Simulation summary

TiSeS4 [P2/m]
functional: r2SCAN
calculated band gap: 0.65 eV